DFT results

Task: estimate the DFT (r2SCAN) result for orthorhombic LuB2C (Pbam).
Answer: density 8.59 g/cm³, energy above competing phases -15 meV/atom, cohesive energy 6.71 eV/atom and states at Fermi level 0.18 per eV per atom

Task: estimate the DFT (r2SCAN) result for tetragonal Cs2LiAlF6 (P4/mmm).
Answer: density 4.29 g/cm³, energy above competing phases 80 meV/atom and cohesive energy 4.56 eV/atom

Q: What does DFT (r2SCAN) give for monoclinic Cs14Cu11O13 (C2)?
A: The density is 4.47 g/cm³, the energy above competing phases is 33 meV/atom and the cohesive energy is 3.41 eV/atom.

Task: estimate the r2SCAN+rVV10 result for tetragonal Cs4AuSbCl10 (P4/mmm).
Answer: density 3.77 g/cm³, energy above competing phases 18 meV/atom and cohesive energy 3.07 eV/atom

Task: estimate the DFT (r2SCAN) result for RbEuNb2O6 (Fm-3m).
Answer: density 6.57 g/cm³, energy above competing phases 9 meV/atom, cohesive energy 6.20 eV/atom and states at Fermi level 0.23 per eV per atom

Q: What does DFT (r2SCAN) give for orthorhombic CsRuWO6 (Imma)?
A: The density is 6.37 g/cm³ and the cohesive energy is 5.44 eV/atom.

Task: estimate the DFT (r2SCAN) result for monoclinic TlSiTe2 (P21/c).
Answer: density 5.52 g/cm³ and cohesive energy 3.07 eV/atom

Q: What does DFT (r2SCAN) give for orthorhombic Sr4CoO5 (Pmmn)?
A: The density is 5.14 g/cm³ and the cohesive energy is 5.18 eV/atom.